Calculated properties

| compound | space group | case | functional | remark | 295 K Hall concentration (unsigned, from the mean Hall coefficient) [×10²² cm⁻³] | Hall mobility at 295 K normalized to a 1 nm mean free path [cm²/Vs] |
|---|---|---|---|---|---|---|
| TiP-type HfP | P63/mmc | r2SCAN structure | LAK + Boltzmann transport with a constant mean free path | the same calculation in r2SCAN missed its lab check | 0.565 | 4.36 |
| A15 GaMo3 | - | geometry optimized at the r²SCAN level | HSE06 + Boltzmann transport with a constant mean free path | the same calculation in r2SCAN missed its lab check | 2.80 | 1.71 |
| CaGa4 | I4/mmm | r2SCAN structure | r2SCAN + SOC + Boltzmann transport with a constant mean free path | the same calculation in r2SCAN missed its lab check; so anisotropic that a polycrystal's value can lie far from the mean | 1.14 | 2.53 |
| Ca2Pd2Ag | Immm | r2SCAN structure, axes a < b < c | PBEsol + Boltzmann transport with a constant mean free path | the same calculation in r2SCAN missed its lab check | 2.01 | 1.84 |